1. wurtzite GaAs (P63mc), +2.4% biaxial strain in the (0001) plane, other dimensions held: PBE+D3(BJ) lowest ω_opt(Γ) (< 0 if imaginary) 53.74 cm⁻¹
2. Zn2AuMg (Fm-3m): PBEsol lowest ω_opt(Γ) (< 0 if imaginary) 112.5 cm⁻¹